Computed values

crystal & space group & system & theory & calculated min. direct gap [eV] \\
\hline
SrAl2TiO6 & R-3 & on the lattice of BaAl2TiO6 & TPSS & 3.463 \\